Simulation summary

[PBEsol+DMFT] TaTi₃C₂N₂ (space group P3m1, no. 156): largest lasting moment of a d shell in the paramagnet = 0.089 μB, largest instantaneous moment of a d shell = 1.470 μB, mass enhancement of the quasiparticles = 1.111